r²SCAN predicts that Mo substituting for Ir at the Σ3 (112)[1-10] symmetric tilt grain boundary in CsCl-type IrAl (one solute atom per 0.88 nm²) (remark: not checked against measurements) has a min E<sub>seg</sub> vs. substitutional solute in bulk IrAl (E<sub>seg</sub> < 0: segregation favored) of 0.15 eV.